the reaction MoH2Cp2* + O* → MoH2(Cp)* + cyclo[CH(O)CHCHCHCH]* on Mo(110) precovered with 6.8 O per nm², 1.75 nm² cell
functional: RPBE//rev-vdW-DF2
remark: the saddle has no imaginary mode on a rigid slab; the barrier may be too low, as DFT didn't follow the whole path; DFT didn't follow the whole path
activation barrier from the separately adsorbed reactants: 1.40 eV

elementary step CH3C(CH)C(CH3)CHO* + O* → CH3C(C)C(CH3)CHO* + OH* on Ru(10-15)
functional: rev-vdW-DF2
remark: this method missed its lab check
activation barrier from the separately adsorbed reactants: 1.17 eV